Computed values

Sc$_2$AlSi$_2$ [No. 71], neutral Si vacancy (VSi), 40-atom cell, μ$_i$ = μ$_i$(pure element) / PET-OMat-S (machine-learned potential) / formation energy 1.69 eV
La2IrAu3Ga4 [P-4m2], neutral Au-on-Ga antisite (site 2 of 3), 30-atom cell, from the pure elements / PBEsol / formation energy 0.65 eV
Hf$_5$Ru$_4$Zn [No. 123], neutral Hf vacancy (VHf) (site 1 of 3), 40-atom cell, μ$_i$ = μ$_i$(pure element) / optB88-vdW (remark: doubtful: it includes the strain energy of another functional's geometry) / formation energy 4.06 eV
Nb$_6$WRh [No. 200], neutral W vacancy (VW), 32-atom cell, μ$_i$ = μ$_i$(pure element) / MS-PBEl (remark: doubtful: it includes the strain energy of another functional's geometry) / formation energy 2.98 eV